According to PBEsol, Nb2ScK3O8 (space group P-3m1, trigonal) has an orientationally averaged effective hole mass (harmonic average) of 2.798 m_0, a Hill shear modulus of 27.72 GPa, a Young's modulus (Voigt–Reuss–Hill average) of 69.60 GPa, an elastic constant C11 of 107.9 GPa and an elastic constant C12 of 31.49 GPa.
At the r2SCAN level, B4PAs2Sb (space group R3m, rhombohedral) shows a volume of 14.2 Å³ per atom.
According to LDA, ordered Cs0.5Rb0.5MgCl3 (space group Fm-3m, cubic) has a bulk modulus B of 41 GPa.
According to LDA, In3PSb2 (space group P3m1, trigonal) has a ΔE_f of -0.10 eV atom⁻¹.
At the SOGGA level, SrCaBi2F10 (space group C2) shows a volume of 13.8 Å³ per atom.
At the LDA level, BaLiAs (space group P-6m2, hexagonal) shows a ΔE_f of -0.98 eV atom⁻¹.
According to MS2, TaTiSi3C5 (space group P3m1, trigonal) has a mean density of states in a window of roughly ±0.2 eV centred on E_F of 0.376 states/eV per atom.
According to HISS, ZnSr2Ba (space group I4/mmm, tetragonal) has a mean density of states in a window of roughly ±0.2 eV centred on E_F of 0.894 states/eV per atom.
At the rMS-RPBEl level, K2AsBr5 (space group C2, monoclinic) (remark: doubtful) shows an orientationally averaged effective hole mass (harmonic average) of 2.031 m_0.
According to PET-OMAD-S (machine-learned potential), ordered InTe0.5Se0.5 (space group Ima2, orthorhombic) has a volume of 28.6 Å³ per atom.
According to HSE06, MoCu2Au2 (space group P-3m1) has a lowest zone-centre optic mode frequency (negative when imaginary) of 30.49 cm^-1.
At the HSE06 level, GeSi5 (space group Imm2, orthorhombic) shows a theoretical minimum direct band gap of 1.690 eV.